Calculations on Si_Sn in free-standing monolayer 1T-SnS2 with dielectric-dependent range-separated hybrid r2SCAN (remark: the defect holds the carrier little better than the perfect sheet does; one charge is never the lowest in HSE06 (negative U); such values missed their lab check) yield an ε(+1/0) − Ev of 0.45 eV, an Ec − ε(+1/0) of 3.14 eV and a position of the +1/0 defect transition level relative to E_vac of -7.58 eV.
With HSE06 hybrid DFT, we obtain for the H_i–O_i center in cubic indium oxide (minimum-energy configuration at every charge state) (remark: the pair may not be bound; not checked against measurements) an ε(+2/+1) − Ev of 0.57 eV, a shift per unit pressure of the (+2/+1) defect level measured from the valence band edge, ET − EV of -16 meV/GPa and a pressure coefficient of EC − ε(+2/+1) of 53 meV/GPa.